DFT results

* reaction Al(Me-amd)(CH3)* → Al(Me-amd)* + CH3* on Al-terminated Ni2Al3(10-11), Me-amd: N,N'-dimethylacetamidinate: optB88-vdW//rev-vdW-DF2 (remark: this method puts whole depositions too far uphill) reaction energy for separately adsorbed reactants and products 0.29 eV
* amorphous silicon oxycarbide with 9% C and no H (modelled as Si42C10O64), reaction Si-C + CH3OH → Si-OCH3 + H-C of one molecule with one Si-C bond, at one 1.93 Å bond picked as typical, with the attacked Si bonded to 2 O and 2 C, and the leaving C to 4 Si at angles of 109°, 113° and 117° to the bond: PBE0-D3(BJ) on r2SCAN+rVV10 geometries (remark: the same calculation in r2SCAN+rVV10 missed its lab check on reaction energies; the glass is a bond-switching model; other bonds change too) overall reaction energy from the free gas molecule and guest-free glass to the product (negative if downhill) -0.37 eV
* Ta3N5 (amorphous), reaction Ta-N + H2S → Ta-SH + H-N of one molecule with one Ta-N bond, at one 2.01 Å bond picked for a low transition state and as typical, with the attacked Ta bonded to 5 N, and the leaving N to 3 Ta at angles of 101° and 141° to the bond: rev-vdW-DF2 on r2SCAN+rVV10 geometries (remark: the same calculation in r2SCAN+rVV10 missed its lab check on reaction energies; a learned potential made the glass; other bonds change too; the search is unsure in glasses with a metal; the molecule falls apart with no barrier; the attacked bond doesn't fully break; includes a lasting rearrangement of the glass) overall reaction energy from the free gas molecule and guest-free glass to the product (negative if downhill) 0.03 eV
* reaction Me-amd* → CH3CNCH3* + CH3N* on Al/Cu-terminated θ-CuAl2(101), Me-amd: N,N'-dimethylacetamidinate: optB88-vdW//rev-vdW-DF2 (remark: not checked against measurements) reaction energy for separately adsorbed reactants and products -0.18 eV
* the reaction H2* → 2 H* on Ni-terminated δ-Ni2Si(100) (axes b < a < c) precovered with 5.7 SiCl per nm², 1.05 nm² cell: RPBE//rev-vdW-DF2 (remark: not checked against measurements) reaction energy for separately adsorbed reactants and products -0.07 eV
* SiHI2–H bond-breaking step SiH2I2* → SiHI2* + H* on Si-terminated NbSi2(10-12) with 3.9 N(CH3)2 nm⁻² preadsorbed, A = 1.53 nm²: optB88-vdW//rev-vdW-DF2 (remark: not checked against measurements; an adsorbed state may be short-lived; it may split as it lands; the surface itself rearranges; a bond is so stretched that an adsorbate may be little more than its pieces; the layer rearranges into a higher form than its reference, and a lower one may exist) reaction energy for separately adsorbed reactants and products -0.48 eV
* porous organosilicate glass (SiCOH) with two methyl groups to three Si (modelled as Si27C18O45H54), reaction Si-CH3 + HBr → Si-Br + CH4 of one molecule with one Si-CH3 bond, lowest found in a search over such bonds: PBE0-D3(BJ) on r2SCAN+rVV10 geometries (remark: the same calculation in r2SCAN+rVV10 missed its lab check on reaction energies; the glass is a bond-switching model) ΔEr (free gas + empty glass → reacted glass + free gaseous byproduct, < 0 if favorable) -1.04 eV
* (110)-oriented GaP surface, otherwise free of adsorbates, reaction CH3* → CH2* + H* (decomposition of an adsorbed fragment; the group's H moves to a surface P atom that is three or more bonds from its site, and its C atom bonds to a surface Ga atom that is two bonds from its site) at two bonded surface atoms (Ga-CH3 and P-H), simulation cell of area 1.25 nm²: RPBE//r2SCAN+rVV10 (remark: not checked against measurements) total-energy change on reaction 2.12 eV, reaction energy (to the product, at the best site found) 1.34 eV
* ZrF4(100) in the β phase, ligand transfer F* + Al(C2H5)3 → C2H5* + AlF(C2H5)2, which hands C2H5 to a top Zr atom (originally bonded to 6 F), cell area 1.54 nm²: ωB97M-V//r2SCAN+rVV10 (remark: not checked against measurements; the product has a lower form) reaction energy from the separated reactants to the separated products 0.63 eV, desorption energy of the product molecule 2.50 eV
* Ta(CH3O)5(NH2)_ads → Ta(CH3OH)(CH3O)4(NH)_ads on TaN(10-11) (ε phase, N surface termination): rev-vdW-DF2 (remark: this method puts whole depositions too far uphill) reaction energy for separately adsorbed reactants and products 0.07 eV
* SiFI(a) → SiF(a) + I(a) on Ti5Si3(0001)-Si/Ti: rev-vdW-DF2 (remark: not checked against measurements; the program warned about an electronic state) reaction energy for separately adsorbed reactants and products -0.90 eV
* dissociation of adsorbed HI into adsorbed H and I on Mo(110) with 1.8 preadsorbed CH2CHCHCH2 per nm², A = 1.12 nm²: rev-vdW-DF2 (remark: not checked against measurements; the layer has a lower arrangement that the search missed) reaction energy for separately adsorbed reactants and products -2.65 eV
* *SiH2(CH3)2 → *SiH(CH3)2 + *H over Co(0001): optB88-vdW//rev-vdW-DF2 (remark: not checked against measurements) reaction energy for separately adsorbed reactants and products -1.48 eV
* the reaction cyclo[CH(O)CHCHCHCH]* → cyclo[CCHCH(O)CHCH]* + H* on Ir(100): optB88-vdW//rev-vdW-DF2 (remark: not checked against measurements) reaction energy for separately adsorbed reactants and products 0.40 eV
* the reaction Al(CH3)Cl2* → Al(CH3)Cl* + Cl* on Rh(100): RPBE//rev-vdW-DF2 (remark: this method puts whole depositions too far uphill) reaction energy for separately adsorbed reactants and products -0.23 eV
* Hf(NH3)F2* fragmentation step giving HfF2* + NH3* on a HfN(100) slab with an Hf/N mixed termination: RPBE//rev-vdW-DF2 (remark: this method puts whole depositions too far uphill) reaction energy for separately adsorbed reactants and products 0.23 eV
* Si(100)-(2×1):Br with one Br on each dimer atom, etch step (*Si)2SiBr2 + H(g) → (*Si)SiHBr2 + *Si• (H• breaking the Si-Si back bond; once the site has reacted with 1 Br2), cell area 1.18 nm²: r2SCAN+rVV10 (remark: not checked against measurements; includes the strain of a crowded layer; one ligand starts as a bridge to another atom; other bonds change too) reaction energy from the separated reactants to the product, at the best site found -2.34 eV
* acac elimination, SiCl3OC(CH3)(CHC(CH3)(O))* → acac* + SiCl3*, on Sc/Si-terminated ScSi(010) (c < a < b axis convention), acac: acetylacetonate: RPBE//rev-vdW-DF2 (remark: not checked against measurements; a lower, chelated state may have been missed) reaction energy for separately adsorbed reactants and products -1.76 eV
* otherwise clean InP(111)A-2×2, reaction CH3* + H* → CH4(g) (recombinative desorption) at two bonded surface atoms (In-CH3 and P-H), 1.80 nm² cell: ωB97M-V//r2SCAN+rVV10 (remark: not checked against measurements) reaction energy to the separated products -0.25 eV, energy of reaction to the adsorbed products (desorption not included) -0.41 eV, desorption energy E_des (gaseous product) 0.16 eV
* dissociation of adsorbed CHOH into adsorbed COH and adsorbed H on the Si-terminated (021) surface of ZrSi2 (c < a < b setting): r2SCAN+rVV10//rev-vdW-DF2 (remark: not checked against measurements) reaction energy for separately adsorbed reactants and products 0.04 eV
* reaction C2* → 2 C* on Mo/Si-terminated tetragonal MoSi2(110): optB88-vdW//rev-vdW-DF2 (remark: not checked against measurements) reaction energy for separately adsorbed reactants and products -0.39 eV
* the reaction Al(C2H5)F2* → Al(C2H5)F* + F* on Al-terminated D023-ZrAl3(110): RPBE//rev-vdW-DF2 (remark: this method puts whole depositions too far uphill) reaction energy for separately adsorbed reactants and products 0.19 eV
* Al(CH3)2F* → Al(CH3)F* + CH3* on Pt(111): RPBE//rev-vdW-DF2 (remark: this method puts whole depositions too far uphill; a bond is so stretched that an adsorbate may be little more than its pieces) reaction energy for separately adsorbed reactants and products -0.56 eV
* HCOOH(a) → COOH(a) + H(a) on Ru(0001) precovered with 1.3 1,5-COD/nm², 1.59 nm² cell, cod: 1,5-cyclooctadiene: rev-vdW-DF2 (remark: not checked against measurements) reaction energy for separately adsorbed reactants and products -0.98 eV